Calculated properties

bixbyite In2O3 [Ia-3], Mg on In's site next to a vacancy of O, charge +2, spin 1/2, on the In site with 6 O at a mean 2.19 Å, about C1 symmetry, nucleus: In with 6 O at 2.11 to 2.27 Å, 2.27 Å from the atom with the most spin
functional: PBEsol on HSE06 geometries
remark: the isotropic part lacks core polarization
isotropic ¹¹⁵In hyperfine coupling a: -57.4 MHz
axial ¹¹⁵In hyperfine coupling b (A∥ = a + 2b): -1.54 MHz